Calculated properties

| Compound | Space group | Case | experiment | Theory | Result |
|---|---|---|---|---|---|
| SnSiO$_{4}$ | I4$_{1}$md | - | - | DFT (PBEsol) | mean atomic volume 10.0 Å³/atom |
| cesium tellurium iodide (Cs$_{2}$TeI$_{6}$) | Fm$\bar{3}$m | under biaxial strain of +0.8% in the (001) plane | - | HSE06@PBE | calculated minimum direct band gap 2.171 eV |
| CuAu-ordered GaAlN2 | P-4m2 | - | - | WC | reciprocal of the direction-averaged inverse hole effective mass 0.510 mₑ |
| cubic zirconium nitride | - | -2.25% biaxial strain parallel to (001), zero out-of-plane strain | unstrained ZrN (fcc, Fm-3m): resistivity = 21 μΩ cm | DFT (PBEsol) | ρ(300 K) 9.4 μΩ cm |